DFT results

We ran r²SCAN+U on monoclinic NiCo₃O₈ (C2/m) and found that its electron occupation of the 3d subshell per nickel atom is 8.0, its barycentre of the filled part of the Ni 3d band referenced to the valence band edge Ev is -3.57 eV, its electron occupation of the 3d subshell per cobalt atom is 6.9, its barycentre of the filled part of the Co 3d band referenced to the valence band edge Ev is -3.37 eV, its electron occupation of the 2p subshell per oxygen atom is 4.8 and its barycentre of the filled part of the O 2p band referenced to the valence band edge Ev is -2.92 eV.

When trigonal ZnInSbF₆ (P3) is calculated with r²SCAN+rVV10, the electron occupation of the 3d subshell per zinc atom is 10, the barycentre of the filled part of the Zn 3d band referenced to the valence band edge Ev is -5.46 eV, the electron occupation of the 5s subshell per indium atom is 1.8, the barycentre of the filled part of the In 5s band referenced to the valence band edge Ev is -1.00 eV, the electron occupation of the 5p subshell per indium atom is 0.5 and the barycentre of the filled part of the In 5p band referenced to the valence band edge Ev is -4.31 eV.

We ran r²SCAN on monoclinic Ba₂Pd₆AgSb (C2/m) and found that its electron occupation of the 5s subshell per antimony atom is 1.6, its Sb 5s-band center vs. EF (occupied states) is -10.15 eV, its electron occupation of the 5p subshell per antimony atom is 3.5 and its Sb 5p-band center vs. EF (occupied states) is -3.67 eV.

When orthorhombic Ca₃YSe₄ (Cmmm) is calculated with r²SCAN+rVV10, the electron occupation of the 4d subshell per yttrium atom is 2.1, the electron occupation of the 4p subshell per selenium atom is 5.2 and the Se 4p-band center vs. EF (occupied states) is -4.60 eV.

When monoclinic Sb₂Te₃ (C2/m) is calculated with r²SCAN+rVV10, the electron occupation of the 5s subshell per antimony atom is 1.9, the barycentre of the filled part of the Sb 5s band referenced to the valence band edge Ev is -8.93 eV, the electron occupation of the 5p subshell per antimony atom is 2.8, the electron occupation of the 5s subshell per tellurium atom is 1.9, the barycentre of the filled part of the Te 5s band referenced to the valence band edge Ev is -11.07 eV and the electron occupation of the 5p subshell per tellurium atom is 4.2.

When orthorhombic Sr₃Ga₂O₅Cl₂ (P2₁2₁2₁) is calculated with r²SCAN, the electron occupation of the 4s subshell per gallium atom is 0.5, the barycentre of the filled part of the Ga 4s band referenced to the valence band edge Ev is -4.99 eV, the electron occupation of the 4p subshell per gallium atom is 0.9, the barycentre of the filled part of the Ga 4p band referenced to the valence band edge Ev is -2.68 eV, the electron occupation of the 2p subshell per oxygen atom is 5.1 and the barycentre of the filled part of the O 2p band referenced to the valence band edge Ev is -1.26 eV.

When Sc5HfPt6 (Immm) is calculated with r²SCAN, the electron occupation of the 3d subshell per scandium atom is 1.8, the Sc 3d-band center vs. EF (occupied states) is -3.07 eV, the electron occupation of the 5d subshell per hafnium atom is 3.0, the Hf 5d-band center vs. EF (occupied states) is -3.68 eV, the electron occupation of the 5d subshell per platinum atom is 9.0 and the Pt 5d-band center vs. EF (occupied states) is -3.91 eV.

We ran r²SCAN+rVV10 on triclinic C₈H₈Cl₂N₄ (P1̄) and found that its electron occupation of the 2p subshell per carbon atom is 2.6, its barycentre of the filled part of the C 2p band referenced to the valence band edge Ev is -4.96 eV, its electron occupation of the 1s subshell per hydrogen atom is 0.7, its barycentre of the filled part of the H 1s band referenced to the valence band edge Ev is -5.08 eV, its electron occupation of the 2p subshell per nitrogen atom is 3.6 and its barycentre of the filled part of the N 2p band referenced to the valence band edge Ev is -4.11 eV.

When cubic Y₆ZrS₈ (Fm3̄m) is calculated with r²SCAN, the electron occupation of the 4d subshell per yttrium atom is 2.1, the electron occupation of the 4d subshell per zirconium atom is 3.0, the Zr 4d-band center vs. EF (occupied states) is -3.25 eV, the electron occupation of the 3p subshell per sulfur atom is 4.7 and the S 3p-band center vs. EF (occupied states) is -5.14 eV.

When hexagonal HfNi₆Si₄ (P6̄m2) is calculated with r²SCAN, the electron occupation of the 5d subshell per hafnium atom is 3.2, the Hf 5d-band center vs. EF (occupied states) is -3.16 eV, the electron occupation of the 3d subshell per nickel atom is 8.9, the Ni 3d-band center vs. EF (occupied states) is -2.67 eV, the electron occupation of the 3p subshell per silicon atom is 3.1 and the Si 3p-band center vs. EF (occupied states) is -4.71 eV.

We ran r²SCAN on rhombohedral Zr₈C₅ (R3̄m) and found that its electron occupation of the 4d subshell per zirconium atom is 2.8, its Zr 4d-band center vs. EF (occupied states) is -2.25 eV, its electron occupation of the 2p subshell per carbon atom is 3.3 and its C 2p-band center vs. EF (occupied states) is -2.94 eV.

We ran r²SCAN on hexagonal DyMn₆Ge₆ (P6/mmm) and found that its electron occupation of the 5d subshell per dysprosium atom is 2.5, its Dy 5d-band center vs. EF (occupied states) is -3.15 eV, its electron occupation of the 3d subshell per manganese atom is 5.9, its Mn 3d-band center vs. EF (occupied states) is -2.08 eV, its electron occupation of the 4s subshell per germanium atom is 1.4 and its Ge 4s-band center vs. EF (occupied states) is -8.96 eV.

We ran r²SCAN on Ni8Si2Sb (C2/m) and found that its electron occupation of the 5p subshell per antimony atom is 3.6 and its Sb 5p-band center vs. EF (occupied states) is -5.12 eV.

We ran r²SCAN on Sc3Pd2PtIn3 (P-62m) and found that its electron occupation of the 3d subshell per scandium atom is 1.7, its Sc 3d-band center vs. EF (occupied states) is -1.93 eV, its electron occupation of the 4d subshell per palladium atom is 9.3, its Pd 4d-band center vs. EF (occupied states) is -3.36 eV, its electron occupation of the 5d subshell per platinum atom is 9.0 and its Pt 5d-band center vs. EF (occupied states) is -3.49 eV.

When cubic Sr₂BiSbO₆ (Pn3̄) is calculated with r²SCAN, the electron occupation of the 5p subshell per antimony atom is 1.1, the barycentre of the filled part of the Sb 5p band referenced to the valence band edge Ev is -5.11 eV, the electron occupation of the 2p subshell per oxygen atom is 5.2 and the barycentre of the filled part of the O 2p band referenced to the valence band edge Ev is -2.86 eV.

We ran r²SCAN on tetragonal Sc₃Rh₂Ag (P4/mmm) and found that its electron occupation of the 3d subshell per scandium atom is 1.8, its Sc 3d-band center vs. EF (occupied states) is -2.39 eV, its electron occupation of the 4d subshell per rhodium atom is 8.4, its Rh 4d-band center vs. EF (occupied states) is -2.94 eV, its electron occupation of the 4d subshell per silver atom is 9.8 and its Ag 4d-band center vs. EF (occupied states) is -5.41 eV.

When orthorhombic Ba₂RhPtSn₄ (Amm2) is calculated with r²SCAN, the electron occupation of the 5p subshell per barium atom is 6.0, the Ba 5p-band center vs. EF (occupied states) is -13.97 eV, the electron occupation of the 4d subshell per rhodium atom is 8.6, the Rh 4d-band center vs. EF (occupied states) is -2.23 eV, the electron occupation of the 5d subshell per platinum atom is 9.1 and the Pt 5d-band center vs. EF (occupied states) is -3.45 eV.

When rhombohedral Hf₃Al₄C₆ (R3̄m) is calculated with r²SCAN, the electron occupation of the 5d subshell per hafnium atom is 2.7, the electron occupation of the 3p subshell per aluminum atom is 1.5, the electron occupation of the 2p subshell per carbon atom is 3.7 and the C 2p-band center vs. EF (occupied states) is -2.87 eV.

When monoclinic Sc₄Ta₂In₃N₃ (C2/c) is calculated with r²SCAN, the electron occupation of the 3d subshell per scandium atom is 1.8, the Sc 3d-band center vs. EF (occupied states) is -2.65 eV, the electron occupation of the 5d subshell per tantalum atom is 3.6, the Ta 5d-band center vs. EF (occupied states) is -2.97 eV, the electron occupation of the 5s subshell per indium atom is 1.2 and the In 5s-band center vs. EF (occupied states) is -5.71 eV.

We ran r²SCAN+rVV10 on KAlH4P4O14 (P-1) and found that its electron occupation of the 3p subshell per phosphorus atom is 1.1, its barycentre of the filled part of the P 3p band referenced to the valence band edge Ev is -5.45 eV, its electron occupation of the 2p subshell per oxygen atom is 5.0 and its barycentre of the filled part of the O 2p band referenced to the valence band edge Ev is -2.88 eV.

We ran r²SCAN on RhPtCuSn (F-43m) and found that its electron occupation of the 4d subshell per rhodium atom is 8.6, its Rh 4d-band center vs. EF (occupied states) is -2.57 eV, its electron occupation of the 5d subshell per platinum atom is 9.1, its Pt 5d-band center vs. EF (occupied states) is -3.95 eV, its electron occupation of the 3d subshell per copper atom is 9.8 and its Cu 3d-band center vs. EF (occupied states) is -2.65 eV.

When SrLaAgSi3 (Fmmm) is calculated with r²SCAN, the electron occupation of the 5d subshell per lanthanum atom is 2.2, the La 5d-band center vs. EF (occupied states) is -2.11 eV, the electron occupation of the 4f subshell per lanthanum atom is 0.1, the La 4f-band center vs. EF (occupied states) is -2.09 eV, the electron occupation of the 4d subshell per silver atom is 9.7 and the Ag 4d-band center vs. EF (occupied states) is -5.75 eV.

When trigonal C₆H₁₈Cl₂MnN₁₈O₄ (P3) is calculated with r²SCAN+rVV10, the electron occupation of the 3d subshell per manganese atom is 5.2, the barycentre of the filled part of the Mn 3d band referenced to the valence band edge Ev is -1.89 eV, the electron occupation of the 2p subshell per carbon atom is 2.0, the barycentre of the filled part of the C 2p band referenced to the valence band edge Ev is -6.67 eV, the electron occupation of the 2p subshell per oxygen atom is 4.6 and the barycentre of the filled part of the O 2p band referenced to the valence band edge Ev is -4.75 eV.

When orthorhombic La₃SbAs₂ (Immm) is calculated with r²SCAN+rVV10, the electron occupation of the 5d subshell per lanthanum atom is 1.9, the electron occupation of the 4f subshell per lanthanum atom is 0.2, the La 4f-band center vs. EF (occupied states) is -1.18 eV, the electron occupation of the 5s subshell per antimony atom is 1.5, the Sb 5s-band center vs. EF (occupied states) is -8.35 eV and the electron occupation of the 5p subshell per antimony atom is 3.8.